* Zn₂CaP₂ in P3̄m1, point defect Ca_Zn[0], 30-atom supercell: PBE0@PBE calculated largest gap near E_F 2.326 eV, calculated gap between the highest occupied and lowest unoccupied levels 2.326 eV
* TeSe₅ in C2: DFT (PBE) calculated largest gap near E_F 0.356 eV, calculated gap between the highest occupied and lowest unoccupied levels 0.356 eV
* lithium hydroxide (LiOH), point defect V_O[0] in a sheet, 24-atom supercell: HSE06@PBE calculated largest gap near E_F 4.509 eV, calculated gap between the highest occupied and lowest unoccupied levels 4.509 eV
* NaH₂AlCO₅ in Imma, point defect P_O (site 2 of 3), on 1 of 20 sublattice sites: HSE06@PBE calculated largest gap near E_F 2.617 eV, calculated gap between the highest occupied and lowest unoccupied levels 1.710 eV, total spin magnetic moment of the cell 1 Bohr magnetons, largest atomic spin magnetic moment 0.290 Bohr magnetons